Calculations on ordered Ge0.25Si0.75 [R3m] with PET-OMat-S (machine-learned potential) yield a V/N of 21.1 A^3/atom.

Calculations on Bi replacing S in PtSnSSe3 [P3m1] (1 in 4) with PBE+D3(BJ) yield a ΔE_sub of 1.40 eV.